crystal & symmetry & system & method & volume [Å³ per atom] \\
\hline
Sc$_{2}$YAlN$_{4}$ & Cm & - & DFT-PBEsol & 11.4 \\
Ga$_{3}$PAs$_{2}$ & Cm & uniaxial strain ∥ [001]: +1.2% & SevenNet-l3i5 (machine-learned potential) & 22.8 \\